Crystal; Symmetry; System; Theory; Remark; Result
amorphous In-Ga-Zn oxide (In:Ga:Zn = 5:1:3); -; "In atom (bonded to 5 O; 3.57 Å from the defect) at interstitial H (charge -1; as a hydroxyl; nearest metals Zn at 2.6 Å, In at 2.6 Å, Ga at 2.6 Å, Zn at 2.6 Å and Ga at 2.7 Å)"; DFT (r2SCAN); "not checked against measurements; a learned potential made the glass; it may ionize in a larger cell; metals trap two of the electrons, and in HSE06 such forms are almost never as stable as charge +1; includes a lasting rearrangement of the glass; without the cell's charged background, about 0.2 eV higher per unit of positive charge; with the core hole its sign may differ"; "initial-state In 1s core-level binding energy shift relative to the In average in the defect-free film 0.45 eV; In 1s BE shift (initial state only, same atom, defective minus pristine) 0.11 eV"
hydroxylated anatase TiO2(001), with 4.7 terminal OH per nm²; -; "O atom (in F2HOTi; bonded to H and Ti, and to Ti of the surface; donating an H bond to O) of the adsorbed product of the step O-TiF3* + H2O → O-TiF2(OH)* + HF (earlier: TiF4 binds at O-H and loses F as HF), coverage 0.78 per nm²"; r2SCAN+rVV10; "the real surface's full reconstruction is left out; the product may have lower forms"; "d(O–H) 0.99 Å; d(O–Ti) 1.93 Å; O–Ti bond length to the surface 2.07 Å; r(H···O) as hydrogen-bond donor 1.72 Å; perpendicular height above the outermost heavy atom of the adsorbate-free substrate 0.2 Å"
GaN (gallium(III) nitride); -; Ga-P pair (Ga_{i}–P_{N}), net magnetization 0 μB (q = +3), 1 μB (q = +2), metastable geometry for q = +2; DFT (r2SCAN); "one charge is never the lowest (negative U); such energies were too low in their lab check"; "vertical optical transition energy for electron ionization at q = +2 1.40 eV; vertical luminescence energy for valence-band hole capture, initial defect charge +2 0.96 eV"
gaseous BCl3(py); -; name: trichloro(pyridine)boron; G0W0@ωB97X-D3(BJ)//ωB97X-D3(BJ); -; "electron binding energy of occupied level 13, numbered downward from the highest with degenerate levels taken together 17.2 eV; electron binding energy of occupied level 14, numbered downward from the highest with degenerate levels taken together 17.7 eV; electron binding energy of occupied level 15, numbered downward from the highest with degenerate levels taken together 17.8 eV; electron binding energy of occupied level 16, numbered downward from the highest with degenerate levels taken together 19.6 eV"
4H-silicon carbide; -; vacancy-S pair (v_{Si}–S_{C}), hexagonal C site plus cubic (k) Si site, M(q = 0) = 2 μ_B, M(q = -1) = 1 μ_B; DD-r2SCAN; the spin is unsure; "mass-weighted atomic displacement between the relaxed 0 and -1 charge states 0.79 amu^½ Å; largest atomic displacement between the 0 and -1 charge states 0.07 Å"
N substituting for O near the a-SiO2/a-InGaZnO4 interface; -; 6.5 Å from interface 1 in a-InGaZnO4, coordinated by 1 Ga, 1 In and 1 Zn; hybrid DFT (HSE06); "one site in one model; its depth differs with its charge"; "M_tot (spin) for charge state +1 0.00 μB; minimum bond length at the N atom (N–O bond), charge state +1 1.494 Å; Q(N) from IAO analysis, charge state +1 -0.73 e"
cubic yttrium(III) oxide; No. 206; H-Ge pair (H_{i}–Ge_{Y}), charge -1, spin 1/2, on the Y site with 6 O at a mean 2.28 Å, about C1 symmetry, nucleus: Ge with 2 O at 1.92 to 1.93 Å, part of the defect and with the most spin; PBEsol on HSE06 geometries; "this charge is never the stable one; the isotropic part lacks core polarization"; "isotropic ⁷³Ge hyperfine constant 19.1 MHz; anisotropic ⁷³Ge hyperfine coupling constant b (A∥ = a + 2b) -27.7 MHz"
β-gallia; No. 12; Mo on the Ga site (Mo_{Ga}), 6-fold O-coordinated Ga site, mean distance 2.00 Å, total magnetic moment 2 μB for q = +1 and 3 μB for q = 0; DFT (r2SCAN); such barriers missed their lab check, and real ones can be far lower; "classical barrier for electron capture at charge state +1 (configuration-coordinate diagram) 0.02 eV; Marcus barrier height for electron trapping at the defect with charge +1 0.02 eV"
θ-aluminium oxide; No. 12; H in an interstitial position (H_{i}), total spin moment of 1 μB in the 0 charge state and 0 μB in the -1 charge state; HSE06 + one-dimensional multiphonon theory; "one charge is never the lowest (negative U); near or past the s-wave limit, so it only shows fast capture; such values missed their lab check badly, and real capture can be far faster"; "direct multiphonon hole capture cross-section at 300 K, charge state -1 1.9e-14 cm²; direct multiphonon hole capture cross-section at 150 K, charge state -1 3.3e-14 cm²; direct multiphonon hole capture cross-section at 450 K, charge state -1 1.7e-14 cm²; hole trapping coefficient at 300 K via direct multiphonon emission, trap charge state -1 prior to capture 8.6e-08 cm³/s; thermal activation energy of σp near 300 K, hole capture by the defect in charge state -1 -0.01 eV"
ordered Hf0.5Zr0.5O2; No. 7; W-Al pair (W_{Hf}–Al_{Hf}), polar orthorhombic phase, Hf and Zr in alternate (001) planes, charge -2, spin 3/2, about C1 symmetry, nucleus: Zr with 7 O at 2.05 to 2.29 Å, 3.42 Å from the atom with the most spin; hybrid DFT (HSE06); not checked against measurements; "CQ(⁹¹Zr) -17.1 MHz; electric field gradient asymmetry parameter 0.80"
amorphous Ga-Zn mixed oxide with a molar Ga-to-Zn ratio of 5:1; -; "O atom (bonded to 3 Ga; 3.01 Å from the defect) at an O vacancy holding two H (charge +2; as one H on metal and a hydroxyl; the missing O was bonded to 2 Ga and 1 Zn; nearest metals Ga at 1.8 Å, Ga at 2.1 Å, Zn at 2.5 Å, Ga at 2.9 Å and Ga at 3.1 Å)"; DFT (r2SCAN); "such values missed their lab check; a learned potential made the glass"; "¹⁷O quadrupolar coupling constant C_Q 5.97 MHz; quadrupolar asymmetry parameter ηQ 0.33"
bare aluminum (111) substrate; -; "gain peak (mostly the antisymmetric deformation of CH3 bonded to N; the lower in wavenumber of 2 such) in the infrared difference spectrum (after less before, reacting groups only, field normal to the surface, 20 cm-1 line width) of the step SiMe3(NMe2) → SiMe3* + NMe2*, slab model with a cell area of 1.1 nm²"; r2SCAN+rVV10; "such values missed their lab check in r2SCAN+rVV10; the product may have lower forms"; harmonic wavenumber 1451 cm^-1
TiN; Fm-3m; cleavage through a sheet of Hf on Ti sites in the (100) plane, 2.79 Hf per nm² or 1 per 4 primitive cells of the plane, neutral cell, cut between atomic planes 2.12 Å apart, with Ti and N outermost on both sides, with Hf on the relaxed surface after cleaving; DFT (r2SCAN); -; "q_Bader(Hf) 2.13 e; closest Hf-N contact 2.089 Å; Hf height above the topmost host atom -0.07 Å"
cubic ordered Mg0.125Zn0.875Se; No. 216; Bi on the Se site (Bi_{Se}), site 16e of an ordered alloy, 4 Zn neighbours, ⟨d⟩ = 2.47 Å; hybrid DFT (HSE06); not checked against measurements; lower limit of the stable charge states -1 e
BiSbTe3; P2/m; interstitial C, an ordered alloy; DD-RSH-CAM; -; r_min(C–Te), charge state q = -2 2.11 Å
polar orthorhombic (Pca21) Hf0.5Zr0.5O2 with Y on 6.25% of the cation sites and Ta on 6.25% of the cation sites; -; clamped to the polar phase's (001) plane at -2% biaxial strain, in its own lowest orientation, one quasi-random Hf14Zr14Y2Ta2O64 cell; r2SCAN+rVV10; -; "effective coordination number around Ta 6.6; average bond length of Ta 2.044 Å; effective coordination number around O 3.4; average bond length of O 2.133 Å"
a free-standing (001) film of 6 cation layers cut from polar orthorhombic (Pca21) HfO2; -; polar axis c, with 2 H2O taken up on each face per 26 Å² cell, faces named by its polarization as cut; r2SCAN+rVV10; "not checked against measurements; the lowest empty level may be a vacuum state; the film left that phase as it relaxed, and what it became depends on the search; sensitive to the arrangement of H; the k-mesh can miss a band edge"; "depth of the conduction band minimum below the vacuum level of the positive polar face 0.60 eV; electron affinity E_vac − EC on the side with negative bound polarization charge 1.04 eV"
amorphous Ga-Zn mixed oxide with a molar Ga-to-Zn ratio of 1:1; -; "O atom (neighbours Ga at 1.89 Å (which has 3 O), Zn at 1.92 Å (4 O), Zn at 2.05 Å (4 O), Ga at 2.29 Å (5 O); 2.84 Å from the defect) at an O vacancy holding one H (charge 0; as H on metal; the missing O was bonded to 3 Ga; nearest metals Ga at 1.9 Å, Ga at 2.0 Å, Ga at 2.4 Å, Zn at 2.9 Å and Zn at 3.4 Å)"; LAK on r2SCAN geometries; "not checked against measurements; a learned potential made the glass; it may ionize in a larger cell; this form is never the stable one in HSE06"; "¹⁷O isotropic hfcc -49.9 MHz; principal value of A(¹⁷O) with the smallest magnitude -42.9 MHz; principal value of A(¹⁷O) with the second-largest magnitude -43.0 MHz; ¹⁷O hyperfine coupling Azz (largest-magnitude principal value) -63.8 MHz"
Zn-doped polar orthorhombic ZrO2 (Pca2₁) with Zn on 3.12% of cation sites and charge-compensating vacancies on 1.56% of O sites; -; Zr31ZnO63 SQS supercell, one configuration, matched to the polar phase's (111) plane at +2% biaxial strain, own lowest-energy orientation; r2SCAN+rVV10; -; "cell volume normalised by the number of cation sites 34.70 Å3; average in-plane stress (positive = tensile, negative = compressive) 6.2 GPa"
single Si atom adsorbed on Ag(100); -; -; DFT-PBEsol; the same calculation in r2SCAN+rVV10 missed its lab check on barriers; "hopping diffusion barrier E_hop along the lowest-barrier direction 0.967 eV; Ea (exchange mechanism, adatom with surface atom) 0.453 eV"
bilayer of GaSe-type Ga2SeTe (Se-Ga-Ga-Te from the bottom) on ZrSe2 in AbC AbbA stacking; -; stacking order: bottom → top, anions: uppercase, in-plane lattices: strained to match; rev-vdW-DF2; "not checked against measurements; rough, as the gap is nearly or fully closed; sensitive to the choice of valence shells"; spacing of the atomic planes bounding the van der Waals gap 3.021 Å
rhombohedral (R3m) InGaZnO4 in which 4% of the Zn is replaced by Sn ([Sn] = 4.9×10²⁰ cm⁻³); -; Ga and Zn ordered into separate layers, periodic impurities in the neutral charge state, lattice vectors from r2SCAN before doping, SOC off; LAK on r2SCAN geometries; the same calculation in HSE06 missed its lab check; calculated change in Eg with doping (host-like valence edge to host-like conduction edge) -0.080 eV
alpha-quartz SiO2; P3221; Ga on Si's site next to interstitial H, in its lowest form at each charge; hybrid DFT (HSE06); not checked against measurements; "ΔEf (q = 0) at a hydrostatic volume change ΔV/V0 = -1.5% 35 meV; ΔEf (q = 0) at a hydrostatic volume change ΔV/V0 = +1.5% -33 meV; formation energy at -2% (001) biaxial strain relative to the unstrained crystal, q = 0 102 meV; formation energy at +2% (001) biaxial strain relative to the unstrained crystal, q = 0 -104 meV; ΔE_form (-1% strain, uniaxial stress ∥ [100], q = 0, most stable orientation) 4 meV; ΔE_form (+1% strain, uniaxial stress ∥ [100], q = 0, most stable orientation) -44 meV"
hydrogen-terminated diamond(100) (2×1), a single H on every dimer atom; -; etch step (*C)2(*CH)CH + H(g) → (*C)(*CH)CH2 + *C• (H• breaking the C-C back bond), in-plane supercell area: 1.01 nm2; r2SCAN+rVV10; -; net Bader charge on the reacting H atom at the saddle point -0.06 e
polar o-phase (Pca21) ZrO2 (001) film with 6 layers of metal ions and vacuum on both sides; -; polar axis along c, 1×2 supercell (53 Å²) with 2 OH⁻ adsorbed on the positive surface and 2 H⁺ on the negative surface, 2 Dy substituting for Zr and 1 oxygen vacancy, dopants in the outermost cation layer of the negative polar surface; r2SCAN on r2SCAN+rVV10 geometries; "the same calculation in r2SCAN+rVV10 missed its lab check; the doped film is only metastable with the dopants in the middle; includes a rearrangement of a face with the dopants in the middle"; segregation energy of Dy from the film's middle, negative if favorable -0.200 eV per Dy
Os; P63/mmc; La migration by the vacancy mechanism, on Os's site, paired with a vacancy of Os; PBEsol on r2SCAN geometries; not checked against measurements; "migration barrier within the (001) plane 4.12 eV; upper bound on the 3D migration barrier 4.24 eV"
gaseous GeEt3; -; name: triethylgermanium; G0W0@ωB97X-D3(BJ)//ωB97X-D3(BJ); not checked against measurements; "electron binding energy of occupied level 7, numbered downward from the highest with degenerate levels taken together 13.0 eV; electron binding energy of occupied level 8, numbered downward from the highest with degenerate levels taken together 13.6 eV; electron binding energy of occupied level 9, numbered downward from the highest with degenerate levels taken together 14.4 eV; electron binding energy of occupied level 10, numbered downward from the highest with degenerate levels taken together 14.9 eV; electron binding energy of occupied level 11, numbered downward from the highest with degenerate levels taken together 15.4 eV; electron binding energy of occupied level 12, numbered downward from the highest with degenerate levels taken together 15.7 eV"
single W atom adsorbed on the Ir(111) surface at a biaxial tensile strain of 3%; -; -; transition-state theory on RPBE with r2SCAN+rVV10's prefactor; not checked against measurements; "site-to-site jump frequency per path along the easiest direction at 25 °C 14 s⁻¹; site-to-site jump frequency per path along the easiest direction at 100 °C 2600 s⁻¹; site-to-site jump frequency per path along the easiest direction at 250 °C 1e+06 s⁻¹; site-to-site jump frequency per path along the easiest direction at 400 °C 2.8e+07 s⁻¹"
SiH3SiH2SiH2 adsorbed on the N(CH3)2-precovered, Si-terminated C54-TiSi2(111) surface (3.7 N(CH3)2/nm²); -; periodic surface cell of 1.36 square nanometres; r2SCAN+rVV10//rev-vdW-DF2; "the same calculation in rev-vdW-DF2 missed its lab check on clean surfaces; the layer rearranges into a higher form than its reference, and a lower one may exist; an adsorbed state may be short-lived"; "ΔE_form (ref. SiH4(g) and H2(g)) 0.07 eV; ΔE_ads relative to the clean surface (positive = weaker adsorption) 0.87 eV"
reaction Al(iPr-amd)I2* → Al(iPr-amd)I* + I* on Al/Cu-terminated θ-CuAl2(101); -; iPr-amd: N,N'-diisopropylacetamidinate; rev-vdW-DF2; -; "Al–I distance in the transition state, breaking bond 3.15 Å; rigid-slab imaginary frequency at the first-order saddle point, given as a positive number 21 cm^-1; net Bader charge of the adsorbate at the transition state -0.39 e; ZPVE correction to the forward barrier height -0.01 eV"
TaF5 adsorbed on the clean m-ZrO2(-111) surface; -; non-dissociative adsorption, θ = 0.75 nm⁻²; r2SCAN+rVV10; -; "energy cost of deforming the surface to its adsorbed geometry 1.46 eV; ΔE_def of the adsorbate 2.09 eV; interaction term of the adsorption energy, with adsorbate and surface in their deformed geometries -7.02 eV; nonlocal vdW term of the adsorption energy -0.40 eV; zero-point vibrational energy difference upon adsorption 0.03 eV; maximum harmonic frequency of the adsorbate 796 cm^-1"
single Mo adatom on Ta(110) with 0.25 ML Bi substituted into the top layer; -; -; RPBE; "not checked against measurements; a lower route may have been missed; the adatom is metastable, as it's lower once it enters or rearranges the surface; it may sink or react before it hops; the adatom is partly embedded, or the surface buckles under it; the added element's arrangement is assumed"; Ea (exchange mechanism, adatom with surface atom) 0.212 eV